Calculated properties

We ran PBEsol on As on the Ge site (AsGe) (site 3 of 7) in Sn<sub>3</sub>Ge<sub>7</sub>Si<sub>2</sub> (Cm, #8) (substituted fraction x = 1/21) and found that its substitution energy is 0.4 eV. We ran r2SCAN-L on Cd substituting for Au in Y2Au (Pnma) (1 in 8) (remark: doubtful: it includes the strain energy of another functional's geometry) and found that its substitution energy is 1.3 eV. We ran PBEsol on Ge substituting for Sn in Au7AgIn2Sn2 (C2/m) (1 in 4) and found that its substitution energy is 0.6 eV. We ran HSE06 on Mn on the Nb site (MnNb) in NbS (P3m1, #156) (substituted fraction x = 1/18) (remark: doubtful: the cell isn't fully relaxed) and found that its substitution energy is 0.4 eV. When Lu on the Hf site (LuHf) (site 3 of 4) in ordered HfS<sub>0.25</sub>Se<sub>0.75</sub>Te (Pm, #6) (substituted fraction x = 1/8) is calculated with r2SCAN+D3(BJ), the substitution energy is -0.5 eV. When Ge on the In site (GeIn) in In<sub>2</sub>BaSb (P4mm, #99) (substituted fraction x = 1/16) is calculated with HSE06, the substitution energy is 0.8 eV. We ran rVV10 on Al on the Sn site (AlSn) in SnB<sub>2</sub>O<sub>3</sub>F<sub>2</sub> (P31m, #157) (substituted fraction x = 1/8) and found that its substitution energy is 0.0 eV. We ran rVV10 on I on the Te site (ITe) (next to 1 Pd, 2 Pt and 1 Se) in PdPtTe<sub>2</sub>Se<sub>2</sub> (Pc, #7) (substituted fraction x = 1/8) (remark: doubtful: it includes the strain energy of another functional's geometry) and found that its substitution energy is 0.1 eV. When Sn on the Bi site (SnBi) (site 2 of 2) in BiBaO<sub>3</sub> (R3, #146) (substituted fraction x = 1/8) is calculated with WC (remark: doubtful: it includes the strain energy of another functional's geometry), the substitution energy is -1.3 eV. We ran PBEsol on As substituting for P in CaIrNiP2 (I-4m2) (1 in 10) and found that its substitution energy is 0.7 eV. We ran rev-vdW-DF2 on Se on the Sb site (SeSb) (site 1 of 4) in ordered In<sub>0.75</sub>Al<sub>0.25</sub>As<sub>0.5</sub>Sb<sub>0.5</sub> (Cm, #8) (substituted fraction x = 1/8) (remark: doubtful: it includes the strain energy of another functional's geometry) and found that its substitution energy is -0.6 eV. We ran PBEsol on Mn on the Fe site (MnFe) in FeCo (P-6m2, #187) (substituted fraction x = 1/18) (remark: doubtful: it relaxed to a cell whose proportions differ from the given one's by over 8%) and found that its substitution energy is -0.8 eV. When Sb substituting for Cd in CdB2GeO6 (R-3) (1 in 4) is calculated with HSE06 (remark: doubtful: it includes the strain energy of another functional's geometry), the substitution energy is 4.2 eV. When Zr on the W site (site 2 of 2) in monoclinic W₂TiMoSe₈ (Cm) (1 of 4 replaced) is calculated with rVV10, the substitution energy is -1.2 eV. When Pb on the Mo site (PbMo) (6-fold site) in ordered W<sub>0.5</sub>Mo<sub>4.5</sub>Ge<sub>3</sub> (C2, #5) (substituted fraction x = 1/18) is calculated with PBEsol, the substitution energy is 4.3 eV. When In on the vanadium site (In<sub>V</sub>) in VBa<sub>2</sub>S<sub>4</sub> (P2<sub>1</sub>/m, #11) (substituted fraction x = 1/4) is calculated with r2SCAN, the substitution energy is 1.1 eV. When Co on the Ni site (CoNi) (9-fold site) in NiScMg (P31m, #157) (substituted fraction x = 1/9) is calculated with PBEsol, the substitution energy is 0.4 eV. We ran PET-OMat-S (machine-learned potential) on Al on the Ga site (AlGa) (site 5 of 6) in Ga<sub>6</sub>InP<sub>2</sub>As<sub>5</sub> (Imm2, #44) (substituted fraction x = 1/12) and found that its substitution energy is -0.4 eV. When Sc on the In site (ScIn) in delafossite InAgO<sub>2</sub> (substituted fraction x = 1/7) is calculated with PBEsol, the substitution energy is -4.7 eV. We ran HSE06 on As on the Si site (AsSi) in WSi (P4/nmm, #129) (substituted fraction x = 1/16) and found that its substitution energy is 0.7 eV. We ran optB88-vdW on Ga on the Sn site (GaSn) (site 1 of 2) in Pt<sub>2</sub>Sn<sub>2</sub>HfS<sub>10</sub> (P3m1, #156) (substituted fraction x = 1/6) (remark: doubtful: it includes the strain energy of another functional's geometry) and found that its substitution energy is 0.0 eV. When S on the Br site (SBr) in HPbSeBr (C2/m, #12) (substituted fraction x = 1/6) is calculated with LDA (remark: doubtful: it includes the strain energy of another functional's geometry), the substitution energy is 2.1 eV. When Co substituting for Fe in SrAcFeO4 (I4mm) (1 in 5) is calculated with r2SCAN, the substitution energy is 0.6 eV. When As substituting for O (next to 2 Sc and 1 Ta) in wolframite-type ScTaO4 (P2/c) (1 in 16) is calculated with r2SCAN+D3(BJ) (remark: doubtful: it includes the strain energy of another functional's geometry), the substitution energy is 8.6 eV.